gaseous BiF4, name: bismuth tetrafluoride
functional: ωB97X-D3(BJ)
Bi-F distance (center to ligand): 2.017 Å
smallest F-Bi-F angle: 108 degrees
largest F-Bi-F angle: 111 degrees